DFT results

With r2SCAN+D4, we obtain for ZrTe (001) (P4/nmm, #129) a vacuum work function of 3.6 eV.
With r²SCAN, we obtain for Co2Al2Si (0001) (P-3m1, #164) (without spin polarization) a vacuum work function of 4.4 eV.
With r²SCAN, we obtain for MgNiSb2 (01-12) (P-3m1, #164) (without spin polarization) a vacuum work function of 4.2 eV.
Calculations on B2 OsAl (310) with r2SCAN+rVV10 yield a vacuum work function of 4.5 eV.
Calculations on Al4Si (121) (I4/m, #87) with r²SCAN yield a vacuum work function of 4.0 eV.
Calculations on Heusler LuCu2In (110) (Fm-3m, #225) with r²SCAN yield a vacuum work function of 3.9 eV.
Calculations on AlTa2O6 (110) (P42/mnm, #136) with PBEsol yield a vacuum work function of 4.5 eV.
Calculations on CrB-type ZrNi (010) (without spin polarization) with r2SCAN+rVV10 yield a vacuum work function of 3.7 eV.